- beta-Ga2O3 (C2/m), complex of Li at the Ga position and Ca at the Ga position (LiGa–CaGa), in its lowest form at each charge: DD-r2SCAN (remark: the supercell may bias an open shell's anisotropy; not checked against measurements) biaxial strain coefficient of the formation energy ((001) plane, tensile strain positive) in charge state -2, Fermi energy at the valence-band maximum -298 meV/%, strain derivative of the defect formation energy under uniaxial tension along [100], charge state -2, Fermi level at the VBM -69 meV/%
- HfO2 (Pca21), N on O's site next to Ta on Hf's site, in its lowest form at each charge: DFT-r2SCAN (remark: the supercell may bias an open shell's anisotropy; not checked against measurements) biaxial strain coefficient of the formation energy ((001) plane, tensile strain positive) in charge state -1, Fermi energy at the valence-band maximum -14 meV/%, strain derivative of the defect formation energy under uniaxial tension along [100], charge state -1, Fermi level at the VBM 26 meV/%
- quartz (SiO2) (P3_221), complex of a Si monovacancy and As at the Si position (VSi–AsSi), in its lowest form at each charge: DD-r2SCAN (remark: the supercell may bias an open shell's anisotropy; depends on the cell's size; not checked against measurements) formation energy sensitivity to equibiaxial tensile strain in the (001) plane for the defect with charge 0, ∂E_form/∂ε -48 meV/%, strain derivative of the defect formation energy for uniaxial stress along [100] (tensile strain positive), charge state 0, minimum over defect orientations -73 meV/%, highest slope of formation energy vs. tensile strain among defect orientations, uniaxial stress along [100], charge 0 49 meV/%
- monoclinic ZrO2, complex of an O monovacancy and Ta at the Zr position (VO–TaZr), in its lowest form at each charge: DFT-HSE06 (remark: the supercell may bias an open shell's anisotropy; not checked against measurements) formation energy sensitivity to equibiaxial tensile strain in the (001) plane for the defect with charge 0, ∂E_form/∂ε 49 meV/%, strain derivative of the defect formation energy under uniaxial tension along [100], charge state 0 19 meV/%
- alpha-Al2O3 (R-3c), Hf on Al's site next to Hf on Al's site, in its lowest form at each charge: DFT-HSE06 (remark: the spin is unsure; the supercell may bias an open shell's anisotropy; not checked against measurements) formation energy sensitivity to equibiaxial tensile strain in the (001) plane for the defect with charge 0, ∂E_form/∂ε -536 meV/%, strain derivative of the defect formation energy for uniaxial stress along [100] (tensile strain positive), charge state 0, minimum over defect orientations -228 meV/%, highest slope of formation energy vs. tensile strain among defect orientations, uniaxial stress along [100], charge 0 -163 meV/%
- bixbyite Y2O3, complex of Si at the Y position and Ca at the Y position (SiY–CaY), in its lowest form at each charge: DD-r2SCAN (remark: the supercell may bias an open shell's anisotropy; not checked against measurements) min. slope of formation energy vs. (001) biaxial tensile strain across orientational variants of the defect, q = +1, EF = VBM 54 meV/%, biaxial strain coefficient of the defect formation energy ((001) plane, tensile positive), highest value over all orientations, charge state +1, Fermi energy at the valence-band edge 123 meV/%, minimum ∂E_form/∂ε over orientations, uniaxial tension along [110] with lateral relaxation, charge state +1, Fermi level at Ev 11 meV/%, maximum strain derivative of the defect formation energy over orientations, uniaxial tension along [110], charge state +1, Fermi level at the VBM 67 meV/%